Computed values

At the r²SCAN level, Li2GaAlSe4 [I-42m] shows a unit cell dimension a of 5.512 Å, a cell parameter along the c axis of 12.08 Å, a ρ of 3.858 g/cm3 and a mean nearest-neighbor separation of 2.437 Å. According to r²SCAN, Fe3Ga [Immm] (-1% uniaxial strain along [010]) has a unit cell dimension a of 3.103 Å, a b of 3.986 Å, a cell parameter along the c axis of 7.889 Å, a ρ of 8.075 g/cm3, a mean nearest-neighbor separation of 2.476 Å and a shortest Fe nearest-neighbour distance of 2.460 Å. According to r²SCAN, monoclinic Ga2In3P2Sb3 [C2, monoclinic] has a unit cell dimension a of 13.65 Å, a b of 6.131 Å, a cell parameter along the c axis of 9.607 Å, a ρ of 5.295 g/cm3, a mean nearest-neighbor separation of 2.516 Å and a lattice parameter β (conventional cell) of 134.7 degrees. At the r²SCAN level, trigonal C5Nb2Si2Ti [P3m1, trigonal] shows a unit cell dimension a of 3.240 Å, a cell parameter along the c axis of 13.64 Å, a ρ of 4.684 g/cm3 and a mean nearest-neighbor separation of 1.977 Å. According to r²SCAN, hexagonal CHf2Sb [P63/mmc, hexagonal] has a unit cell dimension a of 3.420 Å, a cell parameter along the c axis of 13.70 Å, a ρ of 11.74 g/cm3 and a mean nearest-neighbor separation of 2.475 Å. At the r²SCAN level, ScZrAl [P4/nmm] shows a unit cell dimension a of 3.124 Å, a cell parameter along the c axis of 12.90 Å, a ρ of 4.304 g/cm3 and a mean nearest-neighbor separation of 2.979 Å. At the r²SCAN level, tetragonal In2N4ScY [I-4m2, tetragonal] shows a unit cell dimension a of 4.733 Å, a cell parameter along the c axis of 9.242 Å, a ρ of 6.731 g/cm3, a mean nearest-neighbor separation of 2.279 Å, a shortest N nearest-neighbour distance of 2.237 Å and a largest N–ligand distance in the first coordination shell of 2.384 Å. At the r²SCAN level, orthorhombic BeSe2Zn [Pna21, orthorhombic] shows a unit cell dimension a of 6.585 Å, a b of 7.651 Å, a cell parameter along the c axis of 6.283 Å, a ρ of 4.875 g/cm3, a mean nearest-neighbor separation of 2.289 Å and a mean Zn–neighbor distance (4 nearest neighbors) of 2.448 Å.